First-principles data

| compound | symmetry | theory | remark | maximum zone-center phonon frequency (no LO-TO splitting) [cm-1] |
|---|---|---|---|---|
| orthorhombic ScOBr (scandium oxybromide) | Imma | rVV10 | without LO-TO splitting | 559 |
| MgYSn2 | P4/mmm | vdW-DF | without LO-TO splitting | 195 |
| hexagonal Sc4SnC2Sb | P-6m2 | GGA-PBEsol | without LO-TO splitting | 553 |
| rhombohedral Ba2AgCu2 | R-3m | GGA-PBEsol | without LO-TO splitting | 188 |